HSE06 on r2SCAN geometries gives an O atom (bonded to 3 In and 1 Zn; 3.59 Å from the defect) at interstitial H (charge -1; as a hydroxyl; nearest metals Ga at 2.4 Å, Zn at 2.5 Å, Zn at 2.6 Å, In at 2.7 Å and In at 2.8 Å) in InGaZnO4 (amorphous, quench rate = 3 K/ps) (remark: such values missed their lab check; a learned potential made the glass; metals trap two of the electrons, and in HSE06 such forms are almost never as stable as charge +1; includes a lasting rearrangement of the glass) a C_Q(¹⁷O) of 4.18 MHz.